Li₅Tl₂ (space group R-3m); r2SCAN; shear modulus 17 GPa; Young's modulus 41 GPa
ZrTeS (space group P-3m1); r2SCAN+rVV10; bulk modulus B 31 GPa
MgZn₂N₂ (space group P-3m1); HSE06+D3; magnetic moment 0.0 Bohr magnetons per atom
Ca₃MoO₆ (space group R-3), magnesium at an interstitial site; the study of a defect (r2SCAN, against HSE06's band edges); mid-gap defect formation energy in the most favourable chemical-potential limit -0.78 eV; ΔEf of the interstitial (EF at mid-gap, μ of the pure element) -3.45 eV
CuAu₈ (space group I4/mmm); r2SCAN; E_f 0.0 eV per atom
ScHf₂Sn (space group Cmcm); r2SCAN+rVV10; volume per atom 22 Å³/atom
Ti₄BeN₂ (space group Cmcm), (131)-oriented surface; PBEsol; specific surface energy 2.5 J m-2
BaSrMgWO₆ (space group F-43m), (110)-oriented surface; r2SCAN; specific surface energy 1.2 J m-2
LuNi4As2 (space group P42/mnm); r2SCAN; E_f -0.6 eV per atom
Ag₂₄MnP₂₄S₂₃ (space group P1); r2SCAN; volume per atom 21 Å³/atom
ZnMoN₂ (space group P6₃mc), (20-25)-oriented surface; r2SCAN; specific surface energy 2.3 J m-2
Ga₂SiSe (space group Pna2₁), (210)-oriented surface; r2SCAN (remark: may be polar); specific surface energy 0.7 J m-2